Simulation summary

At the HSE06 level, substitutional N on an O site near the amorphous HfO₂/amorphous InGaZn₄O₇ interface (site in the amorphous InGaZn₄O₇ film, 1.9 Å off interface 2, bonds to 1 gallium, 1 indium and 2 zinc) (remark: one site in one model; one charge is only metastable; the glass itself may hold the carrier; includes a wider rearrangement of the stack; not converged with the cell's size; this method missed its lab check) shows a Fermi level above the amorphous InGaZn₄O₇ VBM at which charge states +3 and +2 have equal formation energy of 3.16 eV, a CTL (+3/+2) depth below the a-InGaZn₄O₇ CBM of -0.69 eV, a Fermi level above the amorphous HfO₂ VBM at which charge states +3 and +2 have equal formation energy of 3.18 eV and a CTL (+3/+2) depth below the a-HfO₂ CBM of 2.37 eV.
At the TASK level, interstitial O near the interface of amorphous Al2O3 on amorphous InGaZn4O7 (0.7 Å into the amorphous Al2O3 from interface 1, bonded to 1 Al + 3 Zn at charge +1, bonded to 1 Al + 1 Ga + 1 Zn at charge -2) (remark: one site in one model; the glass itself may hold the carrier; the defect moves or rebonds away from this site; not converged with the cell's size; its depth differs with its charge; the same calculation in HSE06 missed its lab check) shows a Fermi level above the amorphous InGaZn₄O₇ VBM at which charge states +1 and 0 have equal formation energy of 0.11 eV.